First-principles data

compound & space group & functional & Seebeck coefficient α (no doping, 300 K, 1/τ ∝ DOS) [uV/K] & n-type Seebeck coefficient S (n = 10²⁰ cm⁻³, T = 300 K, scattering rate ∝ DOS) [uV/K] & S (p = 10²⁰ cm⁻³, T = 300 K, τ⁻¹ ∝ DOS) [uV/K] \\
\hline
HfSe & P-6m2 & Boltzmann transport with scattering in proportion to the density of states (r²SCAN's bands fitted to HSE06's, with spin-orbit coupling) & 69 & 88 & -11 \\